r2SCAN gives a (001) film of NiSi (about 9 Å thick) a WF of 4.80 eV. PBEsol gives MgZnHF3 (space group #63) a ΔH_f of -2.16 eV atom⁻¹. PBEsol gives neutral antisite aluminum on the gallium sublattice (site 1 of 6) in Ga6AlAs7 (space group #8) (42-atom cell) a computed widest gap in the density of states around E_F of 0.596 eV and a computed HOMO-LUMO energy gap ΔE_HL of 0.596 eV. LDA gives Ni2B (space group #140) a ΔH_f of -0.36 eV atom⁻¹. Experiment gives it a formation enthalpy of -63.8 kJ/mol (tetragonal, 298 K). vdW-DF2 gives the RhCo (10-10) surface (space group #194) (6.8 Å film) a WF of 4.93 eV. r2SCAN gives a silicon-for-aluminum substitution (site 1 of 3) in GaAl3N4 (space group #6) (1 in 12) a unit-cell edge length a of 5.071 angstrom, a lattice parameter b of 3.120 angstrom, a cell parameter along the c axis of 5.401 angstrom, a ⟨d_NN⟩ (dopant site, 4-fold coordination) of 1.785 angstrom and a ΔV_atom/V_atom of 0.301 %. PBEsol predicts that the LaSn2 (100) surface (space group #65) (9.1 Å film) has a mean nearest-neighbor separation of 3.085 angstrom, a separation of the film's two opposite outermost atomic planes of 7.543 angstrom and a shortest interatomic contact of 2.959 angstrom. CHGNet 0.3.0 (machine-learned potential) gives Al3InP4 (space group #215) a cell volume per atom of 21.9 A^3/atom.